Calculated properties

Within r²SCAN, Sr2PtO4 (Cmmm) is found to have a total (electronic + ionic) dielectric constant of 10.3.
GaNbO4 (Cmcm) was studied in r²SCAN, where its total (electronic + ionic) dielectric constant equals 10.0.
Within PBEsol, Ag2Al2Se2TeS (P1) (pressurized to 2 GPa) is found to have a total (electronic + ionic) dielectric constant of 10.0.
Within r2SCAN+D3(BJ)-ATM, AgAlS2 (P-4m2) is found to have a total (electronic + ionic) dielectric constant of 7.5.